Compound & Functional & Remark & Binding energy E$_b$ for neutral defects (isolated defects minus complex) [eV] \\
\hline
vacancy of S beside a vacancy of S across the layer in free-standing monolayer 2H-WS2 & r²SCAN+rVV10 & not checked against measurements & 0.22 \\
vanadium substituting for Mo next to a vacancy of S in an isolated, free-standing 2H-MoS$_2$ monolayer & rev-vdW-DF2 & not checked against measurements & 0.25 \\
V_W–V_Se divacancy in free-standing monolayer 2H-WSe$_2$ & r²SCAN+rVV10 & not checked against measurements & 2.02 \\
(Cr_MoV_Te) pair in suspended monolayer 2H-MoTe$_2$ & HSE & not checked against measurements & 0.84 \\